Computed values

W₂ZrHfN₄O₄ (Cm, monoclinic)
functional: DFT-PBEsol
ΔEf: -1.78 eV per atom